First-principles data

isolated neutral H–Rb atom pair, zero of energy at infinitely separated atoms, lowest electronic state obtained by scalar-relativistic CCSD(T) (remark: not checked against measurements) -> pair potential V(r) at r = 0.25 Å 484.5 eV, pair potential V(r) at r = 0.3 Å 328.7 eV, pair potential V(r) at r = 0.35 Å 236.0 eV, pair potential V(r) at r = 0.4 Å 175.9 eV, pair potential V(r) at r = 0.45 Å 134.0 eV, pair potential V(r) at r = 0.5 Å 103.3 eV
isolated neutral B–Pb atom pair, zero of energy at infinitely separated atoms, lowest electronic state obtained by scalar-relativistic ωB97M-V (remark: not checked against measurements; lacks spin-orbit coupling, which matters here) -> pair potential V(r) at r = 0.8 Å 142.4 eV, pair potential V(r) at r = 0.9 Å 88.83 eV, pair potential V(r) at r = 1 Å 56.70 eV, pair potential V(r) at r = 1.1 Å 36.60 eV, pair potential V(r) at r = 1.2 Å 23.59 eV, pair potential V(r) at r = 1.3 Å 14.94 eV
isolated neutral Si–Mn atom pair, zero of energy at infinitely separated atoms, lowest electronic state obtained by scalar-relativistic ωB97M-V (remark: not checked against measurements) -> pair potential V(r) at r = 0.45 Å 977.6 eV, pair potential V(r) at r = 0.5 Å 724.6 eV, pair potential V(r) at r = 0.6 Å 425.7 eV, pair potential V(r) at r = 0.7 Å 265.6 eV, pair potential V(r) at r = 0.8 Å 163.8 eV, pair potential V(r) at r = 0.9 Å 99.17 eV
isolated neutral Fe–Pd atom pair, zero of energy at infinitely separated atoms, lowest electronic state obtained by scalar-relativistic ωB97M-V (remark: not checked against measurements) -> pair potential V(r) at r = 1.3 Å 29.15 eV, pair potential V(r) at r = 1.4 Å 18.37 eV, pair potential V(r) at r = 1.5 Å 11.07 eV, pair potential V(r) at r = 1.6 Å 6.174 eV, pair potential V(r) at r = 1.8 Å 1.066 eV, pair potential V(r) at r = 2 Å -0.848 eV
isolated neutral Pt–Au atom pair, zero of energy at infinitely separated atoms, lowest electronic state obtained by scalar-relativistic MP2 (remark: not checked against measurements; lacks spin-orbit coupling, which matters here) -> pair potential V(r) at r = 1.2 Å 139.5 eV, pair potential V(r) at r = 1.3 Å 89.37 eV, pair potential V(r) at r = 1.4 Å 56.33 eV, pair potential V(r) at r = 1.5 Å 34.93 eV, pair potential V(r) at r = 1.6 Å 21.22 eV, pair potential V(r) at r = 1.8 Å 6.307 eV
isolated neutral Be–Os atom pair, zero of energy at infinitely separated atoms, lowest electronic state obtained by scalar-relativistic ωB97M-V (remark: not checked against measurements) -> pair potential V(r) at r = 0.45 Å 662.3 eV, pair potential V(r) at r = 0.5 Å 482.7 eV, pair potential V(r) at r = 0.6 Å 270.8 eV
an isolated pair of neutral Ag and Ir atoms, lowest electronic state found, relative to the separate atoms by scalar-relativistic ωB97M-V (remark: not checked against measurements) -> pair potential V(r) at r = 0.9 Å 433.8 eV, pair potential V(r) at r = 1 Å 266.9 eV
isolated neutral Ge–Bi atom pair, zero of energy at infinitely separated atoms, lowest electronic state obtained by scalar-relativistic LDA (remark: not checked against measurements) -> pair potential V(r) at r = 0.8 Å 588.1 eV, pair potential V(r) at r = 0.9 Å 359.2 eV, pair potential V(r) at r = 1 Å 221.3 eV
isolated neutral H–Mn atom pair, zero of energy at infinitely separated atoms, lowest electronic state obtained by scalar-relativistic r²SCAN (remark: not checked against measurements) -> pair potential V(r) at r = 0.05 Å 5046.9 eV, pair potential V(r) at r = 0.07 Å 3203.3 eV, pair potential V(r) at r = 0.1 Å 1902.4 eV, pair potential V(r) at r = 0.125 Å 1346.0 eV, pair potential V(r) at r = 0.15 Å 1002.5 eV, pair potential V(r) at r = 0.2 Å 608.5 eV
isolated neutral H–N atom pair, zero of energy at infinitely separated atoms, lowest electronic state obtained by scalar-relativistic CCSD(T) (remark: not checked against measurements) -> pair potential V(r) at r = 0.6 Å 7.672 eV, pair potential V(r) at r = 0.7 Å 1.465 eV, pair potential V(r) at r = 0.8 Å -1.600 eV, pair potential V(r) at r = 0.9 Å -2.978 eV
an isolated pair of neutral Zr and La atoms, lowest electronic state found, relative to the separate atoms by scalar-relativistic CCSD(T) (remark: not checked against measurements) -> pair potential V(r) at r = 1.4 Å 52.75 eV, pair potential V(r) at r = 1.5 Å 34.26 eV, pair potential V(r) at r = 1.6 Å 21.80 eV, pair potential V(r) at r = 1.8 Å 7.350 eV, pair potential V(r) at r = 2 Å 0.932 eV, pair potential V(r) at r = 2.2 Å -1.501 eV
isolated neutral Sc–Sb atom pair, zero of energy at infinitely separated atoms, lowest electronic state obtained by scalar-relativistic PBE0 (remark: not checked against measurements) -> pair potential V(r) at r = 0.25 Å 10951.9 eV, pair potential V(r) at r = 0.3 Å 7124.2 eV, pair potential V(r) at r = 0.35 Å 4802.9 eV, pair potential V(r) at r = 0.4 Å 3370.6 eV, pair potential V(r) at r = 0.45 Å 2447.1 eV, pair potential V(r) at r = 0.5 Å 1829.3 eV
isolated neutral Ni–La atom pair, zero of energy at infinitely separated atoms, lowest electronic state obtained by scalar-relativistic CCSD(T) (remark: not checked against measurements; less sure, as one determinant describes the pair poorly) -> pair potential V(r) at r = 1.1 Å 85.15 eV, pair potential V(r) at r = 1.2 Å 51.22 eV
isolated neutral Li–Ta atom pair, zero of energy at infinitely separated atoms, lowest electronic state obtained by scalar-relativistic LDA (remark: not checked against measurements) -> pair potential V(r) at r = 0.4 Å 685.1 eV, pair potential V(r) at r = 0.45 Å 490.7 eV, pair potential V(r) at r = 0.5 Å 357.9 eV, pair potential V(r) at r = 0.6 Å 200.6 eV
isolated neutral C–Si atom pair, zero of energy at infinitely separated atoms, lowest electronic state obtained by scalar-relativistic Hartree-Fock (remark: not checked against measurements) -> pair potential V(r) at r = 0.3 Å 923.8 eV, pair potential V(r) at r = 0.35 Å 644.4 eV, pair potential V(r) at r = 0.4 Å 458.0 eV, pair potential V(r) at r = 0.45 Å 332.0 eV, pair potential V(r) at r = 0.5 Å 245.5 eV, pair potential V(r) at r = 0.6 Å 142.6 eV
isolated neutral Mo–In atom pair, zero of energy at infinitely separated atoms, lowest electronic state obtained by scalar-relativistic LDA (remark: not checked against measurements) -> pair potential V(r) at r = 2.4 Å -1.255 eV, pair potential V(r) at r = 2.6 Å -1.719 eV